Computed values

Ti(N(CH3)2)Cp adsorbed on Si-terminated C49-TiSi2(021) (axes a < c < b) | rev-vdW-DF2 (remark: some starts fell apart, so it may be short-lived) | minimum adsorbate–surface Ti–Si distance 2.60 Å | shortest bond from adsorbate Ti to surface Ti 2.94 Å | minimum adsorbate–surface N–Si distance 1.85 Å | intra-adsorbate Ti–N bond length 2.27 Å | intra-adsorbate C–N bond length 1.48 Å | length of the longest Ti-C bond within the adsorbed species 2.44 Å